Calculated properties

1. brannerite-type copper metavanadate (C2/m, no. 12): DFT (PBEsol) (remark: not the ground state) average distance from the Cu site to its 4 nearest neighbors 2.039 Å
2. CuCdZn2O4 (Pm, no. 6): DFT (PBE) average distance from the Cu site to its 4 nearest neighbors 1.982 Å